vdW-DF3-opt1 run on NbRu5 (Cmmm), (100) surface, 5.7 Å film finished: density of states within about 0.2 eV of the Fermi level = 1.604 states/eV per atom
DFT (r2SCAN) run on TiCo6Si6 (P6/mmm), (10-11) surface, 3.6 Å film finished: density of states within about 0.2 eV of the Fermi level = 0.570 states/eV per atom, spin polarisation near the Fermi level = -14.58 %, largest spin moment on one atom = 1.694 μB